First-principles data

At the DD-PBE0 on HSE06 geometries level, S on O's site in monoclinic HfO2 (P21/c) (charge +3, spin 1/2, on the O site with 3 Hf at a mean 2.08 Å, about C1 symmetry, nucleus: Hf with 7 O at 2.02 to 2.24 Å and 1 S at 3.23 Å, 3.23 Å from the atom with the most spin) (remark: this charge is never the stable one; the isotropic part lacks core polarization) shows a Hf-177 isotropic HFCC of 7.78 MHz and a dipolar ¹⁷⁷Hf hyperfine coupling constant T (A∥ = a_iso + 2T) of 1.05 MHz.